| formula | space group | functional | remark | result |
|---|---|---|---|---|
| Cr8RbO16 | #85 | r2SCAN | - | net moment 0.7 μB/atom |
| YCoTiI7 | P-1 | r²SCAN+U+rVV10 | the magnetic order is undecided | largest atomic moment 2.59 μB; magnetisation 0.03 T; lead of parallel spins over the best other order -22 meV per magnetic atom |
| Mg2ZrAu | Pnma | r2SCAN | - | volume 21 Å³/atom |
| Ir4Fe2V3Mg2Li | #164 | r2SCAN | - | bulk modulus 177 GPa |